Computed values

compound, space group, system, theory, result
ZnB4O7, "Cmcm, No. 63", absolute temperature 300 K, r2SCAN, lattice component of thermal conductivity (κ_l) 24 W/m-K; lattice thermal conductivity without isotope scattering 24 W/m-K; phonon thermal conductivity κ_ph in grains of size 100 nm 11 W/m-K; phonon thermal diffusivity 8.6 mm²/s; C_V per unit volume 2.76 MJ/(m³ K); heat-capacity-weighted anharmonic linewidth (% of frequency) 0.76
LaYV2O8, "I-4m2, No. 119", absolute temperature 300 K, r2SCAN, "κ_L,a 5.0 W/m-K; b-direction phonon thermal conductivity k_ph 5.0 W/m-K; κ_ph ∥ c 6.3 W/m-K"
Mn2FeGaO6, "P1, No. 1", absolute temperature 600 K, r²SCAN+U, "κ_L,a 3.8 W/m-K; b-direction phonon thermal conductivity k_ph 3.8 W/m-K; κ_ph ∥ c 4.2 W/m-K"
MgHgSi2P4, "I-4, No. 82", absolute temperature 600 K, r2SCAN, lattice component of thermal conductivity (κ_l) 3.1 W/m-K; lattice thermal conductivity without isotope scattering 3.1 W/m-K; phonon thermal conductivity κ_ph in grains of size 100 nm 1.9 W/m-K; phonon thermal diffusivity 1.6 mm²/s; C_V per unit volume 1.89 MJ/(m³ K); heat-capacity-weighted anharmonic linewidth (% of frequency) 2.7